Compound & Symmetry & System & Theory & Result \\
\hline
W2NbRu2Cu & P4mm & - & BEEF-vdW & near-Fermi-level density of states (DOS, window half-width ≈ 0.2 eV) 1.024 states/eV per atom \\
In2ZnTe2Se2 & C2, monoclinic & - & DFT (PBEsol) & E_f -0.4 eV per atom \\
cesium rubidium rhodium fluoride (Cs2RbRhF6) & R-3, rhombohedral & +2.25% shear strain between [11-20] and [0001] & hybrid DFT (HSE06) & calculated minimum direct energy gap 4.716 eV \\
magnesium tin oxide (MgSnO2) & I4mm, tetragonal & +1% biaxial strain in the (100) plane & rVV10 & lowest zone-center optical phonon frequency (negative if imaginary) 198.7 cm⁻¹ \\